{"formula": "reaction Ta(N(CH3)2)5(NH2)* → Ta(N(CH3)2)5(NH)* + H* on N-terminated ε-TaN(10-11)", "xc": "RPBE//rev-vdW-DF2", "remark": "this method puts whole depositions too far uphill", "ΔE_rxn (species adsorbed separately) [eV]": -1.20}
{"formula": "wurtzite GaN", "sg": "P63mc", "case": "interstitial Ru, net spin 0 μB at charge +2 and 1 μB at charge +1", "xc": "DD-r2SCAN", "remark": "one charge is never the lowest (negative U)", "transition level ε(+2/+1) measured from the VBM [eV]": 2.77, "transition level ε(+2/+1) measured down from the CBM [eV]": 0.92}
{"formula": "uncovered TiN(100) compared with amorphous SiO₂ having an OH density of 4.1 nm⁻²", "case": "initial uptake of bis(cyclopentadienyl)ruthenium after the inhibitor pyridine (100 Pa; a layer with a one-molecule gap in each cell wherever it stays), precursor at 10 Pa", "xc": "transition-state theory on rev-vdW-DF2//r2SCAN+rVV10 (no better than guessing on published processes)", "remark": "this method missed its lab check on sticking probabilities; first steps on ideal surfaces, not a film's selectivity; one patch of a glass that a learned potential made; the limits are for a further step that takes 1 s or no time; the slab has a lower form; this approach missed its lab check on selectivity; uptake on TiN(100) is rough", "lower limit of the base-10 logarithm of the rate of uptake on TiN(100) relative to that on SiO₂ at 150 °C": -16.6, "lower limit of the base-10 logarithm of the rate of uptake on TiN(100) relative to that on SiO₂ at 250 °C": -16.6, "lower limit of the base-10 logarithm of the rate of uptake on TiN(100) relative to that on SiO₂ at 350 °C": -15.1, "upper limit of log10 of the uptake rate on TiN(100) over that on SiO₂ at 150 °C": -5.8, "upper limit of log10 of the uptake rate on TiN(100) over that on SiO₂ at 250 °C": -5.5, "upper limit of log10 of the uptake rate on TiN(100) over that on SiO₂ at 350 °C": -5.2}
{"formula": "clean Cu(111)", "case": "reaction Ru(tmm)(CO)3 → Ru(CO)3* + tmm* (Ru(tmm)(CO)3 = tricarbonyl(trimethylenemethane)ruthenium) at a full inhibitor layer of benzotriazole (bound by benzotriazole → C6H4N3* + ½ H2; 4.7 per nm²), 1.48 nm² cell", "xc": "optB88-vdW//r2SCAN+rVV10", "remark": "not checked against measurements; a surface atom is drawn up, over an unknown barrier; from a constrained structure, not a true saddle; its electronic state is in doubt", "transition-state energy referenced to the reactants at infinite separation [eV]": 3.01, "activation energy Ea referenced to the adsorbed state [eV]": 3.57, "ETS(inhibited) − ETS(uninhibited), each at its best site [eV]": 3.12}